Formula & Symmetry & Method & Remark & Top optical phonon [cm⁻¹] \\
\hline
Sn2SrPbO6 & #225 & GGA-PBE & without LO-TO splitting & 769 \\